DFT results

Formula	Symmetry	System	Method	d$_{min}$(Hf–As), q = 0 [angstrom]	Hafnium displacement from the lattice site in the 0 charge state [angstrom]
ordered Ga$_{0.875}$Al$_{0.125}$As	F-43m	Hf dopant on a Ga site, ordered alloy, 24g Wyckoff site, 4-fold As coordination, average bond length 2.46 Å	r2SCAN	2.57	0.03